formula & space group & system & functional & Seebeck coefficient at 600 K (doping 1e+18 per cm³) [μV/K] & Seebeck coefficient at 600 K (doping 1e+19 per cm³) [μV/K] & Seebeck coefficient at 600 K (doping 1e+20 per cm³) [μV/K] & Seebeck coefficient at 600 K (doping 1e+21 per cm³) [μV/K] \\
\hline
NaTmS2 & R-3m & holes & r2SCAN+SOC & 664 & 467 & 282 & 138 \\
As$_4$HfPd$_4$TiZr & Pm & p-type transport & HSE06+SOC & 6 & 7 & 14 & 43 \\